{"compound": "CmAtBr2", "space_group": "C2/m, no. 12", "method": "r²SCAN+rVV10", "energy above hull (E_hull) [meV/atom]": 41, "crystal density [g/cc]": 6.36, "total magnetization [μB per formula unit]": 0.00, "ΔHf (incl. SOC) [eV per atom]": -1.682}